{"compound": "polar Pca2₁ Hf₀.₇₅Zr₀.₂₅O₂ containing Al on 12.5% of cation sites together with compensating O-site vacancies on 3.12% of O sites", "system": "0 GPa, Hf₂₁Zr₇Al₄O₆₂ quasirandom supercell, single configuration, single domain, 1-axis on the long axis, 3-axis on the polarization vector as defined from cubic fluorite", "method": "r2SCAN+rVV10", "remark": "not checked against measurements; uncertain, as one strain is very soft", "piezoelectric charge coefficient (d33) [pm/V]": -5.6, "piezoelectric charge coefficient (d31) [pm/V]": -6.4, "piezoelectric charge coefficient (d32) [pm/V]": -0.4, "piezoelectric charge coefficient (d15) [pm/V]": -3.6, "piezoelectric charge coefficient (d24) [pm/V]": 6.4}
{"compound": "an isolated pair of neutral Ge and Pb atoms", "system": "lowest electronic state found, relative to the separate atoms", "method": "scalar-relativistic ωB97M-V", "remark": "not checked against measurements", "interatomic potential at 0.35 Å [eV]": 9061.0, "interatomic potential at 0.4 Å [eV]": 6252.9, "interatomic potential at 0.45 Å [eV]": 4425.4, "interatomic potential at 0.5 Å [eV]": 3159.8, "interatomic potential at 0.6 Å [eV]": 1676.3, "interatomic potential at 0.7 Å [eV]": 960.1}
{"compound": "fluorinated α-phase Al₂O₃(0001) with 15.3 F per square nanometre", "system": "ligand transfer F* + BCl3 → Cl* + BFCl2, which hands Cl to a top Al atom (originally bonded to 3 O and 3 F; already with 1 Cl in place of as many F), A = 1.37 nm² per surface cell", "method": "HSE06-D3(BJ)//r2SCAN+rVV10", "remark": "r2SCAN+rVV10 missed its lab check on barriers; a surface atom is also pulled from its site; the product has a lower form", "effective barrier including desorption, defined as the largest rise from any state to a later state [eV]": 2.42}
{"compound": "Si₃H₈ on α-cristobalite SiO₂(101) with 4.9 single silanols per nm²", "system": "not dissociated, surface concentration 0.61E14 cm-2", "method": "r2SCAN+rVV10", "minimum non-bonding separation of adsorbate H from surface Si [angstrom]": 3.08}
{"compound": "the aqueous conversion of [InCl4(H2O)2]⁻ (distorted octahedral, singlet) to [InCl4]⁻ (tetrahedral, singlet)", "system": "balanced by liquid water", "method": "r2SCAN-D4/SMD//B3LYP-D4 with no outer waters", "remark": "not checked against measurements", "ΔG° at 25 °C [kJ/mol]": -8.5}
{"compound": "loss of one Cl atom from adsorbed Nb(CH₃)₃Cl to the surface, forming Nb(CH₃)₃* and Cl*, on Si-terminated NbSi₂(101̄2)", "method": "rev-vdW-DF2", "remark": "the barrier may be far too high, as the path may not begin at the reactant's lowest pose", "r(Nb···Cl) of the scissile bond in the transition structure [angstrom]": 2.93, "ν‡ (magnitude of the imaginary frequency, fixed slab) [1/cm]": 107, "q_Bader(ads) at the TS [e]": -0.85, "ZPE difference between transition state and initial state [eV]": 0.04}
{"compound": "gaseous VO2Cl", "system": "name: chlorodioxovanadium", "method": "r2SCAN-D4//ωB97X-D3(BJ)", "remark": "not checked against measurements; the double hybrid and the other functionals disagree", "vertical ionization potential [eV]": 11.24, "adiabatic IE [eV]": 10.87, "anion VDE [eV]": 3.09}
{"compound": "Al₅W", "space_group": "P6₃22", "system": "Al on W's site paired with one W vacancy", "method": "DFT (r2SCAN)", "remark": "not checked against measurements; its lowest form is Al vacancy plus 2 × Al on W's site; uses lower magnetic states in which it wasn't relaxed", "association energy for Al vacancy and 2 × Al on W's site (energy released on pairing) [eV]": 1.23}
{"compound": "reaction RhCp(CO)2* + H* → Rh(CO)2* + CpH* on Rh(211)", "method": "harmonic transition-state theory on r2SCAN+rVV10//rev-vdW-DF2", "remark": "the same calculation in rev-vdW-DF2 missed its lab check on barriers; the saddle is only one stage's, and another may be higher; DFT didn't follow the whole path; the slab's lower magnetic state isn't used", "log10 of the reverse rate constant in s⁻¹ at 300 °C, per site at unit coverages": 7.8}
{"compound": "Si dangling bond (backed by two N and one O) with added O near the interface of SiO2 on Si3N4", "system": "depth in a-Si₃N₄ = 0.7 Å, relative to interface 2", "method": "TASK", "remark": "one site in one model; shallow levels aren't counted; a lower structure may be missing; the passivant also bonds to other atoms; probably a metastable form", "charge state stable throughout the band gap of amorphous Si₃N₄ [e]": -1}
{"compound": "gallium(III) nitride", "system": "O-vacancy pair (O(N)–V(Ga)), charge 0, spin 1, about Cs symmetry, nucleus: Ga with 4 N at 1.93 to 1.94 Å, 1.93 Å from the atom with the most spin, mean of 2 alike", "method": "PBEsol on HSE06 geometries", "remark": "the ground state is unsure; the isotropic part lacks core polarization", "isotropic hyperfine parameter a(⁶⁹Ga) [MHz]": -39.2, "⁶⁹Ga anisotropic hyperfine parameter b (A∥ = a + 2b) [MHz]": 1.80}
{"compound": "adsorbate-free Cu (111) facet", "system": "Cl atom (bonded to Mo, and to 2 Cu of the surface; one of 2 alike) of intact adsorbed MoCl5, surface coverage 1.14 nm⁻²", "method": "r2SCAN+rVV10", "bonded Cl–Mo distance [angstrom]": 2.53, "length of the shortest bond from chlorine to surface copper [angstrom]": 2.42, "length of the longest bond from chlorine to surface copper [angstrom]": 2.45, "z coordinate relative to the highest non-hydrogen atom of the slab without adsorbate [angstrom]": 2.1}